Simulation summary

$\mathrm{Ag_{Pd}}$ (13-fold site) in Pd$_{3}$B (palladium boride) (Pnma) (1 in 24) was studied in PBEsol, where its N(E) within ~0.4 eV of E$_{F}$ equals 0.379 states/eV per atom.
Tc$_{2}$P$_{3}$ (technetium phosphide) (C2/m) was studied in r2SCAN+rVV10, where its N(E) within ~0.4 eV of E$_{F}$ equals 0.290 states/eV per atom.
Si substituting for S in 1T-NbS2 (P-3m1) (12.5% Si) was studied in r2SCAN+D3(BJ), where its N(E) within ~0.4 eV of E$_{F}$ equals 0.474 states/eV per atom.
Ti$_{10}$Ga$_{3}$As$_{3}$ (titanium gallium arsenide) (P$\bar{6}$2m) was studied in HSE12, where its N(E) within ~0.4 eV of E$_{F}$ equals 0.376 states/eV per atom.